DFT results

DFT-r2SCAN gives the (010) surface plane of intermetallic Co$_{5}$CuAl$_{6}$ in Cmmm (film 18.2 angstroms in thickness) (remark: doubtful) a workfunction of 4.72 eV.

r2SCAN-L gives BeCd$_{3}$Te$_{2}$Se$_{2}$ in Cmm2 an atomic volume of 28.6 Å^3/atom.

WC gives the (001) surface plane of L-Mg$_{2}$NF (film 5.0 angstroms in thickness) an E$_{vac}$ − E$_{VBM}$ of 3.88 eV.

DFT-r2SCAN predicts that the (100) surface of RbLiCl2 in P4/nmm (7.1 Å film) has a surface energy γ of 0.23 J/m2.

DFT-PBEsol predicts that Li2TeF6 in P-31m has an incompressibility of 55 GPa.

r2SCAN+D3(BJ) predicts that normal spinel magnesium aluminate has a computed maximum bandgap in the neighbourhood of the Fermi energy of 6.223 eV and a computed energy of the lowest unoccupied state relative to the highest occupied state of 6.223 eV.

DFT-HSE06 gives Si substituting for C (site 2 of 2) in Zr5C4N in C2/m (1 in 12) a substitution energy E$_{sub}$ of 2.78 eV.

HSE12s gives neutral In on the La site in intermetallic LaAuIn$_{5}$ in P4/mmm (cell size N$_{atoms}$ = 28) a N(E) within ~0.4 eV of E$_{F}$ of 0.388 states/eV per atom.

DFT-HSE06 gives the neutral Hg vacancy in Sr$_{2}$HgO$_{2}$Br$_{2}$ in C2/m (cell size N$_{atoms}$ = 28) a computed maximum bandgap in the neighbourhood of the Fermi energy of 2.554 eV, a computed energy of the lowest unoccupied state relative to the highest occupied state of 2.554 eV, a total spin magnetic moment of the cell of 2 Bohr magnetons and a largest atomic spin magnetic moment of 0.904 Bohr magnetons.

DFT-PBEsol gives V$_{3}$BC in Cmcm an atomic volume of 9.9 Å^3/atom.

DFT-HSE06 predicts that Zr2Co2Au in P4/mbm has a N(E) within ~0.2 eV of E$_{F}$ of 0.622 states/eV per atom.

DFT-r2SCAN gives substitutional Ag on the Zn site (next to 4 Mn and 8 Zn) in intermetallic MnAuZn$_{6}$ in P4/mmm (Ag doping level: 16.7%) a N(E) within ~0.4 eV of E$_{F}$ of 0.306 states/eV per atom, a spin polarization near the Fermi level of -28.19 %, a total spin magnetic moment of the cell of 3.742 Bohr magnetons and a largest atomic spin magnetic moment of 3.784 Bohr magnetons.

DFT-r2SCAN gives a neutral Pt vacancy (site 2 of 3) in Pt5PdGe2Si in Cm (27-atom cell) a N(E) within ~0.4 eV of E$_{F}$ of 0.231 states/eV per atom.

rVV10 gives substitutional Hg on the In site (4-fold site) in indium aluminum selenide (In$_{3}$AlSe$_{6}$) in Cm (1 out of 12) (remark: doubtful) a total spin magnetic moment of the cell of 0.986 Bohr magnetons.

DFT-HSE06 gives the (100) surface plane of barium iridium germanide (BaIrGe) in P4/nmm (film 6.3 angstroms in thickness) a N(E) within ~0.2 eV of E$_{F}$ of 0.357 states/eV per atom.

optB86b-vdW gives the neutral Nb vacancy (site 3 of 3) in niobium telluride (Nb$_{5}$Te) in Cmmm (supercell of 24 atoms, under niobium-rich conditions) (remark: doubtful: it includes the strain energy of another functional's geometry) a formation enthalpy of 2.93 eV.